Simulation summary

r2SCAN gives an O atom (bonded to 2 Ga and 1 Zn; 2.88 Å from the defect) at an O vacancy with one H 2.2 Å away (charge -1; as H on metal; the missing O was bonded to 2 Ga and 1 Zn; the metals nearest to the vacant site are Ga at 1.6 Å, Ga at 1.7 Å, Zn at 2.4 Å, Ga at 3.0 Å and Ga at 3.1 Å) in amorphous gallium zinc oxide with an atomic Ga:Zn ratio of 5:1 (remark: not checked against measurements; a learned potential made the glass; metals trap two of the electrons; without the cell's charged background, about 0.2 eV higher per unit of positive charge; with the core hole its sign may differ) an O 1s BE shift (initial state only) vs. mean O BE of the defect-free film of -0.01 eV and an initial-state ΔBE(O 1s) vs. the same atom without the defect of 0.13 eV.